Calculated properties

## PPbS4Tl (P2_1/m)
r2SCAN+rVV10 results
Tl 6s electron count per atom (filled states): 1.9
centre of gravity of the occupied Tl 6s states with respect to the top of the valence band: -3.70 eV
Tl 6p electron count per atom (filled states): 0.9
Pb 6s electron count per atom (filled states): 2.0
centre of gravity of the occupied Pb 6s states with respect to the top of the valence band: -6.56 eV
Pb 6p electron count per atom (filled states): 1.4

## nickel palladium arsenide (Ni2PdAs) (Cmcm)
r2SCAN results
As 4p electron count per atom (filled states): 3.7
mean energy of the filled arsenic 4p states measured from the Fermi level: -5.52 eV

## LaMgAg4Al2 (R-3m)
r2SCAN results
La 5d electron count per atom (filled states): 2.2
mean energy of the filled lanthanum 5d states measured from the Fermi level: -1.73 eV
La 4f electron count per atom (filled states): 0.1
mean energy of the filled lanthanum 4f states measured from the Fermi level: -1.86 eV
Ag 4d electron count per atom (filled states): 9.8
mean energy of the filled silver 4d states measured from the Fermi level: -5.42 eV

## rubidium lead molybdenum fluoride (RbPbMoF6) (Imma)
r2SCAN+U results
Mo 4d electron count per atom (filled states): 3.9
centre of gravity of the occupied Mo 4d states with respect to the top of the valence band: -2.66 eV
F 2p electron count per atom (filled states): 5.6
centre of gravity of the occupied F 2p states with respect to the top of the valence band: -4.20 eV